{"compound": "Sr3P4(130)", "space_group": "Fdd2, no. 43", "system": "top layer P, then 3 P, from the bulk band edges", "method": "r²SCAN+rVV10", "ionization potential (IP) [eV]": 3.88}
{"compound": "Sc2Ni3Si", "space_group": "P63/mmc", "system": "(0001) surface, ending in half a plane of Sc over Si and, on the other side, ending in half a plane of Sc over 3 Ni", "method": "DFT-r2SCAN", "average surface energy [J/m2]": 2.03, "mean tensile surface stress τ (in-plane average) [N/m]": 2.0}
{"compound": "RbGe3As3", "space_group": "Pnma, no. 62", "system": "self-trapped hole (STH)", "method": "r²SCAN+rVV10", "remark": "no self-trapped carrier was found", "trapping energy [eV]": 0.00}
{"compound": "Sr6ScAl(BO3)6", "space_group": "R-3, no. 148", "system": "self-trapped hole (STH)", "method": "DFT-r2SCAN", "trapping energy [eV]": 0.92, "level position above the VBM [eV]": 2.22, "strain energy of the distorted lattice [eV]": 1.30}
{"compound": "B4 magnesium selenide", "system": "F at the Se position, in the growth that favours it most", "method": "r²SCAN+rVV10 with HSE06 band edges", "defect formation energy of the +1 charge state for E_F at the valence band edge [eV]": -0.76, "defect formation energy of the 0 charge state for E_F at the valence band edge [eV]": 2.10, "defect formation energy of the -1 charge state for E_F at the valence band edge [eV]": 5.33}
{"compound": "monoclinic ZrO2", "space_group": "P21/c", "system": "Ce on Zr's site", "method": "r²SCAN with HSE06 band edges", "remark": "further charges may be stable", "full width at half maximum of the emission band at 300 K for hole capture at charge -1 [eV]": 0.63}
{"compound": "PtGeSe(021)", "space_group": "Pca21, no. 29", "system": "top layer Se, then Pt, a half-occupied layer of Ge, Se, Pt, 2 Ge and Se, from the bulk band edges", "method": "DFT-HSE06", "EA [eV]": 4.68}
{"compound": "Rb2Be2Si2O7(010)", "space_group": "Pnn2, no. 34", "system": "top layer Si, then Be2O6, from the bulk band edges", "method": "DFT-r2SCAN", "EA [eV]": 1.45}
{"compound": "MgPd3Al2(100)", "space_group": "P4/mmm, no. 123", "system": "top layer a half-occupied layer of Pd, then MgAl2", "method": "DFT-r2SCAN", "surface energy [J/m2]": 1.79}
{"compound": "D024 ZrPt3(10-11)", "space_group": "P63/mmc, no. 194", "system": "top layer a half-occupied layer of Pt, then ZrPt", "method": "DFT-r2SCAN", "work function Φ [eV]": 4.72}
{"compound": "Cu2MoSe4", "space_group": "P-42m", "system": "Se vacancy", "method": "r²SCAN+rVV10 with HSE06 band edges", "unpaired electron number in the q = +1 state": 1, "unpaired electron number in the q = 0 state": 0.00}
{"compound": "LaMoN3(11-20)", "space_group": "R3c, no. 161", "system": "top layer a half-occupied layer of N, then a half-occupied layer of N and N, from the bulk band edges", "method": "DFT-r2SCAN", "ionization potential (IP) [eV]": 5.34}
{"compound": "Ti5NiSb3", "space_group": "P63/mcm, no. 193", "system": "dilute limit of Si doping", "method": "DFT-r2SCAN", "remark": "it replaces Ni; with a chemical potential of -0.71 eV for the replaced atom", "solution energy relative to the elemental solute [eV]": -1.83}
{"compound": "Ca6PN", "space_group": "C2/m, no. 12", "method": "r²SCAN+rVV10", "monolayer thickness t (top to bottom atomic plane) [angstrom]": 3.44, "center-to-center distance between adjacent layers in the bulk [angstrom]": 5.90, "minimum interatomic separation between neighbouring layers [angstrom]": 4.03}
{"compound": "Pb2CdO2Cl2(110)", "space_group": "C2/m, no. 12", "system": "top layer Cl, then PbO, from the bulk band edges", "method": "DFT-HSE06", "ionization potential (IP) [eV]": 6.97}
{"compound": "Rb2Li2GeO4(010)", "space_group": "P-1, no. 2", "system": "top layer O, then Rb, from the bulk band edges", "method": "DFT-HSE06", "ionization potential (IP) [eV]": 4.73}